At the DFT (r2SCAN) level, zirconium chloride (ZrCl) in P-3m1 shows a share of sunlight that a flat surface absorbs of 58 %, a plasmonic quality −ε1/ε2 at 633 nm of 0.00, a reflectance at 633 nm of 42 % and a transmittance of daylight through a film 10 nm thick of 34 %.

According to DFT (r2SCAN), BaPt2 intermetallic in Fd-3m has a share of sunlight that a flat surface absorbs of 47 %, a plasmonic quality −ε1/ε2 at 633 nm of 0.00, a reflectance at 633 nm of 57 % and a transmittance of daylight through a film 10 nm thick of 19 %.

At the DFT (r2SCAN) level, gold antimonide (AuSb6) in R-3 shows a share of sunlight that a flat surface absorbs of 10 %, a plasmonic quality −ε1/ε2 at 633 nm of 2.56, a reflectance at 633 nm of 89 %, a transmittance of daylight through a film 10 nm thick of 17 %, a contrast of the reflectance between polarisations at 633 nm of 0 points and a mean ε2 of the transitions between bands from 800 to 2500 nm of 61.9.

According to DFT (r2SCAN), TiNbN2 in R-3m has a share of sunlight that a flat surface absorbs of 17 %, a plasmonic quality −ε1/ε2 at 633 nm of 2.60, a reflectance at 633 nm of 85 %, a transmittance of daylight through a film 10 nm thick of 45 %, a contrast of the reflectance between polarisations at 633 nm of 3 points and a ratio of the second-greatest to the greatest of the three principal plasma energies of 1.

According to DFT (r2SCAN), potassium barium magnesium silicide (K3BaMgSi) in P4/nmm has a share of sunlight that a flat surface absorbs of 56 %, a plasmonic quality −ε1/ε2 at 633 nm of 0.06, a reflectance at 633 nm of 28 %, a transmittance of daylight through a film 10 nm thick of 68 %, a contrast of the reflectance between polarisations at 633 nm of 14 points and a mean ε2 of the transitions between bands from 800 to 2500 nm of 6.7.

According to DFT (r2SCAN), Ca2Mg5Pd3 intermetallic in P4/mbm has a share of sunlight that a flat surface absorbs of 21 %, a plasmonic quality −ε1/ε2 at 633 nm of 2.62, a reflectance at 633 nm of 83 %, a transmittance of daylight through a film 10 nm thick of 54 %, a contrast of the reflectance between polarisations at 633 nm of 6 points and a ratio of the second-greatest to the greatest of the three principal plasma energies of 0.88.

According to DFT (r2SCAN), Hg2Cd intermetallic in I4/mmm has a share of sunlight that a flat surface absorbs of 21 %, a plasmonic quality −ε1/ε2 at 633 nm of 1.57, a reflectance at 633 nm of 78 %, a transmittance of daylight through a film 10 nm thick of 29 %, a contrast of the reflectance between polarisations at 633 nm of 22 points and a ratio of the second-greatest to the greatest of the three principal plasma energies of 0.85.

At the DFT (r2SCAN) level, SrRu2Sb2 in I4/mmm shows a share of sunlight that a flat surface absorbs of 53 %, a plasmonic quality −ε1/ε2 at 633 nm of 0.00, a reflectance at 633 nm of 46 %, a transmittance of daylight through a film 10 nm thick of 30 %, a contrast of the reflectance between polarisations at 633 nm of 9 points and a ratio of the second-greatest to the greatest of the three principal plasma energies of 0.72.

At the DFT (r2SCAN) level, hexagonal YSi2 shows a share of sunlight that a flat surface absorbs of 30 %, a plasmonic quality −ε1/ε2 at 633 nm of 0.85, a reflectance at 633 nm of 71 %, a contrast of the reflectance between polarisations at 633 nm of 26 points and a ratio of the second-greatest to the greatest of the three principal plasma energies of 1.

At the DFT (r2SCAN) level, barium mercury germanide (Ba2HgGe2) in Cmmm shows a share of sunlight that a flat surface absorbs of 57 %, a plasmonic quality −ε1/ε2 at 555 nm of 0.00, a reflectance at 555 nm of 42 %, a transmittance of daylight through a film 10 nm thick of 34 %, a contrast of the reflectance between polarisations at 555 nm of 18 points and a ratio of the second-greatest to the greatest of the three principal plasma energies of 0.75.

At the DFT (r2SCAN) level, Zr6PtSb2 in P-62m shows a share of sunlight that a flat surface absorbs of 44 %, a plasmonic quality −ε1/ε2 at 633 nm of 0.00, a reflectance at 633 nm of 54 % and a transmittance of daylight through a film 10 nm thick of 23 %.

According to DFT (r2SCAN), Au5Cd intermetallic in R32 has a share of sunlight that a flat surface absorbs of 18 %, a plasmonic quality −ε1/ε2 at 633 nm of 3.94, a reflectance at 633 nm of 89 %, a transmittance of daylight through a film 10 nm thick of 51 %, a contrast of the reflectance between polarisations at 633 nm of 0 points and a ratio of the second-greatest to the greatest of the three principal plasma energies of 0.96.

According to DFT (r2SCAN), ZrPdP in Pnma has a share of sunlight that a flat surface absorbs of 50 %, a plasmonic quality −ε1/ε2 at 633 nm of 0.00, a reflectance at 633 nm of 50 %, a transmittance of daylight through a film 10 nm thick of 22 %, a contrast of the reflectance between polarisations at 633 nm of 3 points and a ratio of the second-greatest to the greatest of the three principal plasma energies of 0.91.

According to DFT-PBE, lithium copper phosphide (LiCu2P2) in I4/mmm (wavelength: 633, thickness: 10) has a share of sunlight that a flat surface absorbs of 55 %, a transmittance of daylight through a film 10 nm thick of 30 %, a width of the hyperbolic range of photon energy of 0.00 eV and a contrast of the reflectance between polarisations at 633 nm of 20 points.

According to DFT (r2SCAN), Cu2GeTe3 in Imm2 has a share of sunlight that a flat surface absorbs of 64 %, a plasmonic quality −ε1/ε2 at 633 nm of 0.00, a reflectance at 633 nm of 31 % and a transmittance of daylight through a film 10 nm thick of 44 %.

According to r2SCAN+rVV10, NiAs-type PtBi has a share of sunlight that a flat surface absorbs of 29 % and a mean absorption of a small sphere in water from 400 to 700 nm of 17.0 μm² per μm³.

At the DFT (r2SCAN) level, CaMg6ZrB4 in P3m1 shows a share of sunlight that a flat surface absorbs of 22 %, a plasmonic quality −ε1/ε2 at 800 nm of 1.36, a reflectance at 800 nm of 82 %, a transmittance of daylight through a film 10 nm thick of 28 % and a contrast of the reflectance between polarisations at 800 nm of 8 points.

According to DFT (r2SCAN), AlB in P63/mmc has a share of sunlight that a flat surface absorbs of 19 %, a plasmonic quality −ε1/ε2 at 633 nm of 1.16, a reflectance at 633 nm of 80 % and a transmittance of daylight through a film 10 nm thick of 18 %.

At the DFT (r2SCAN) level, strontium palladium silicide (SrPd2Si2) in I4/mmm shows a share of sunlight that a flat surface absorbs of 36 %, a plasmonic quality −ε1/ε2 at 800 nm of 1.01, a reflectance at 800 nm of 70 %, a transmittance of daylight through a film 10 nm thick of 51 % and a contrast of the reflectance between polarisations at 800 nm of 12 points.

According to DFT (r2SCAN), SrTl3 in Pm-3m has a share of sunlight that a flat surface absorbs of 15 %, a plasmonic quality −ε1/ε2 at 633 nm of 2.94, a reflectance at 633 nm of 87 % and a share of daylight that a film 10 nm thick passes of 40 %.

At the DFT (r2SCAN) level, yttrium scandium selenide (YScSe2) in P-3m1 shows a share of sunlight that a flat surface absorbs of 53 %, a plasmonic quality −ε1/ε2 at 633 nm of 0.58, a reflectance at 633 nm of 52 % and a share of daylight that a film 10 nm thick passes of 64 %.

According to DFT (r2SCAN), δ-Pd2Al3 has a share of sunlight that a flat surface absorbs of 42 %, a plasmonic quality −ε1/ε2 at 633 nm of 0.13, a reflectance at 633 nm of 55 % and a transmittance of daylight through a film 10 nm thick of 32 %.

According to DFT (r2SCAN), ZrPtAl in Pnma has a share of sunlight that a flat surface absorbs of 43 %, a plasmonic quality −ε1/ε2 at 450 nm of 0.00, a reflectance at 450 nm of 45 % and a contrast of the reflectance between polarisations at 450 nm of 14 points.

According to DFT (r2SCAN), NaPd3SnSi in Imm2 has a share of sunlight that a flat surface absorbs of 48 %, a plasmonic quality −ε1/ε2 at 633 nm of 0.12, a reflectance at 633 nm of 52 % and a transmittance of daylight through a film 10 nm thick of 31 %.